Simulation summary

Compound & Symmetry & Case & Method & Remark & Result & expt. \\
\hline
MAX-phase AlTi2N & - & - & HSE12s & - & computed electronic band gap 0.00 eV & band gap = 0 eV (MAX phase, a metal, no gap) \\
PdCa3Ba & Pm-3m, #221 & - & r2SCAN & without LO-TO splitting & highest-frequency Γ mode without LO–TO splitting 187 cm^-1 & - \\
InCdPS & R3m, #160 & -1.2% axial strain in the [0001] direction & r2SCAN & - & cell volume per atom 25.5 Å³/atom & - \\
AgLiPd2Hf2 & Amm2, #38 & - & BEEF-vdW & - & ΔHf -0.37 eV atom⁻¹ & - \\
GaScCO & R-3m, #166 & with the lattice vectors of ScAlCO & sX-LDA & - & computed electronic band gap 1.14 eV & - \\
Ba2Sn3O8 & C2/m & - & HSE06 & - & computed minimum vertical band gap 4.442 eV & - \\
SrAlLaIn & P4mm & - & r2SCAN & - & computed electronic band gap 0.00 eV & - \\
Cu2C4N2H4IBr & P1 & - & BEEF-vdW & - & ΔHf -0.12 eV atom⁻¹ & - \\
BaSe2S & P-42_1m, #113 & -3% axial strain in the [100] direction & r2SCAN & - & cell volume per atom 28.0 Å³/atom & - \\
D022 VAl3 & I4/mmm & - & r2SCAN & - & DOS near EF (about ±0.2 eV) 0.214 states/eV per atom; mean carrier speed at the Fermi energy 2.030 10⁵ m/s & - \\
MoNiSi2 & P4/nmm & - & r2SCAN & - & computed electronic band gap 0.00 eV & - \\
monoclinic barium bismuth oxide & C2/m, #12 & (001)-plane biaxial strain: +2% & PBEsol & - & minimum optical phonon frequency ω_min at the Γ point (imaginary modes negative) 25.12 cm^-1 & - \\
GaRhMg & P-62m, #189 & - & r2SCAN & - & ΔHf -0.53 eV atom⁻¹ & - \\
Rb2AuF & Cmcm & - & PBEsol & - & ΔHf -1.35 eV atom⁻¹ & - \\
SiC (carborundum) & I2_12_12_1, #24 & - & PBEsol & - & minimum optical phonon frequency ω_min at the Γ point (imaginary modes negative) 221.6 cm^-1 & - \\
LiTlS & P3m1 & - & PBEsol & - & computed minimum vertical band gap 1.720 eV & - \\
AlGa2In2As5 & Imm2, #44 & - & PBEsol & without LO-TO splitting & highest-frequency Γ mode without LO–TO splitting 351 cm^-1 & - \\
AlAg4Sc & F-43m, #216 & - & SevenNet-0 (machine-learned potential) & - & isotropic aggregate VP 4.233 km/s; transverse elastic wave velocity in the polycrystal 1.744 km/s; Debye characteristic temperature from elastic data 219.5 K & - \\
NbAgK2O4 & I-4, #82 & with the lattice vectors of K2NaNbO4 & r2SCAN & - & computed minimum vertical band gap 3.220 eV & - \\
Al3In3Ag2 & R32, #155 & - & PET-OMAD-S (machine-learned potential) & without LO-TO splitting & highest-frequency Γ mode without LO–TO splitting 312 cm^-1 & - \\
Ir2ZrHfAs2 & P-4m2, #115 & - & BEEF-vdW & - & minimum optical phonon frequency ω_min at the Γ point (imaginary modes negative) 99.44 cm^-1 & - \\
MoSnS4 & Cm, #8 & with the lattice vectors of SnMoSe4 & r2SCAN+rVV10 & - & DOS near EF (about ±0.2 eV) 0.296 states/eV per atom & - \\
CdLaSi2 & P-3m1, #164 & - & SCAN & - & DOS near EF (about ±0.2 eV) 0.367 states/eV per atom & - \\
Sc4ZrC4 & I4/m & - & SevenNet-0 (machine-learned potential) & without LO-TO splitting & highest-frequency Γ mode without LO–TO splitting 622 cm^-1 & - \\